DFT results

With PBE+U, we obtain for Eu2Zn5Al [No. 63] a lattice constant a of 4.589 Å, a lattice constant b of 16.60 Å and a lattice constant c of 9.153 Å.
Calculations on HgBiO2 [No. 194] (at 6 gigapascals) with PBE yield a lattice constant a of 3.525 Å, a lattice constant c of 13.90 Å, a density of 9.804 g/cm³, a mean distance to the nearest neighbour of 2.272 Å, a shortest distance from O to its first shell of neighbours of 2.235 Å and a longest distance from O to its first shell of neighbours of 2.384 Å.